vacuum-separated HfO2 (-111) slab containing 6 cation layers and constructed from the monoclinic structure (space group P21/c), H2O adsorbed on both faces, 2 per 44 Å² on each by r2SCAN+rVV10 (remark: not checked against measurements) => percentage change from bulk in the separation of cation layers 1 and 2 (labelled from the surface inwards, mean of upper and lower faces) 0.1 %, percentage change from bulk in the separation of cation layers 2 and 3 (labelled from the surface inwards, mean of upper and lower faces) 0.2 %, percentage change from bulk in the separation of cation layers 3 and 4 (labelled from the surface inwards, mean of upper and lower faces) 0.1 %